Computed values

| Compound | Space group | Theory | Remark | Enthalpy of mixing ΔH_mix from the Fm-3m end members SrO and CaO [meV per atom] |
|---|---|---|---|---|
| SrCaO2 (strontium calcium oxide) | P4/mmm | DFT (LDA) | doubtful: it includes the strain energy of another functional's geometry | 55.08 |